At the MACE-MPA-0 (machine-learned potential) level, CaBi2O6 [P-31m] shows a lowest optical phonon frequency at Γ (imaginary shown as negative) of 67.98 cm-1.